Calculated properties

Crystal & Space group & Method & √⟨u_a²⟩ of Gd at 298 K [Å] & Square root of the b-axis mean-square displacement of Gd at 298 K [Å] & r.m.s. amplitude of thermal vibration of Gd along the c-axis at T = 298 K [Å] & √⟨u_a²⟩ of W at 298 K [Å] & Square root of the b-axis mean-square displacement of W at 298 K [Å] & r.m.s. amplitude of thermal vibration of W along the c-axis at T = 298 K [Å] \\
\hline
Gd2W3O12 & C2/c & r2SCAN meta-GGA & 0.073 & 0.074 & 0.074 & 0.074 & 0.079 & 0.078 \\